First-principles data

With r2SCAN+rVV10, we obtain for AgInSe2 (R3m) a reflectivity at 450 nm of 25 %, a reflectivity at 550 nm of 24 %, a reflectivity at 633 nm of 25 % and a reflectivity at 650 nm of 24 %.